PdPtRb4C4 in No. 164, +3% biaxial strain in the (0001) plane; revPBE; energy relative to the unstrained cell 7.122 meV/atom; mean in-plane stress, positive in tension 1.253 GPa
Al4Ni3 in No. 12, +1% uniaxial strain along [010]; MEAM (force field) (remark: doubtful: it relaxed to a cell whose proportions differ from the given one's by over 8%); energy relative to the unstrained cell 0.529 meV/atom; uniaxial stress, positive in tension 1.211 GPa